Q: What does DFT-HSE06 give for SrBe2P2 (P-3m1)?
A: The formation energy is -0.77 eV per atom.